Formula & Symmetry & Method & Remark & net magnetic moment μ [Bohr magnetons per atom] \\
\hline
Dy3Ni6Si2 & Im-3m & r²SCAN & 4f moments left out & 0.00 \\
VBiBaO₆ & P3 & r²SCAN+U & - & 0.00 \\
spinel magnesium indium oxide & Fd3̄m & r²SCAN & - & 0.00 \\
Sr2ZnGe2OSe6 & P-421m & r²SCAN & - & 0.00 \\
VRbTeO₆ & P3 & r²SCAN+U & - & 0.00 \\
C40 tantalum disilicide & - & r²SCAN & - & 0.00 \\
LaBiP₂O₈ & I4̄m2 & r²SCAN & - & 0.00 \\
LiCsO & P4/nmm & HSE06+D3 & - & 0.00 \\
bismuth sulfoiodide (BiSI) & P3m1 & r²SCAN+rVV10 & - & 0.00 \\
RbSiN₂H & Cmce & r²SCAN+rVV10 & - & 0.00 \\
rubidium zirconate (Rb₂ZrO₃) & Cmc2₁ & r²SCAN & - & 0.00 \\
AlGaMgO₄ & Imma & r²SCAN & - & 0.00 \\
Hg1201 (Ba₂CuHgO₄) & P4/mmm & r²SCAN & - & 0.00 \\
Al₂YLaO₆ & R32 & r²SCAN & - & 0.00 \\
Ca3Sn4Se7 & R3 & r²SCAN+rVV10 & - & 0.00 \\
AgK & R3̄m & r²SCAN+rVV10 & - & 0.00 \\
β-Li3PO4 & Pmn21 & r²SCAN & - & 0.00 \\
Ir₃RhBa₂ & Pmna & r²SCAN & - & 0.19 \\
CaZrO3 & R-3 & r²SCAN+rVV10 & - & 0.00 \\
RhMg₃ & P6₃cm & r²SCAN & - & 0.00 \\
RuNiP & P6̄2m & r²SCAN & - & 0.27 \\
Li2LaGaS4 & I-42m & HSE06 & - & 0.00 \\
Hg₂Nb₂Ta₄C₃ & R3̄m & r²SCAN & - & 0.00 \\
thorium titanate (ThTi₂O₆) & C2/m & r²SCAN+rVV10 & - & 0.00 \\
Rh₃La & R3̄m & r²SCAN & - & 0.00 \\
zirconium nitride chloride (ZrNCl) & P3̄m1 & r²SCAN+D4 & - & 0.00 \\
Ba₂MgO₆ & C2/c & r²SCAN+rVV10 & - & 0.00 \\
TbCuSb2 & P4/nmm & r²SCAN & 4f moments left out & 0.00 \\
titanium dioxide (TiO₂) & P4₂/nmc & r²SCAN+rVV10 & - & 0.00 \\
Nb₄TaTe₃S & Cm & r²SCAN+rVV10 & - & 0.00 \\
NdRbO₂ & R3̄m & r²SCAN & 4f moments left out & 0.00 \\
RuLaGe & P4/nmm & r²SCAN+rVV10 & - & 0.00 \\